Calculated properties

## NaGaTe2 (sodium gallium telluride) (P-4m2), under biaxial strain of -0.5% in the (001) plane
PET-OMat-S (machine-learned potential) results
mean atomic volume: 35.2 Å3/atom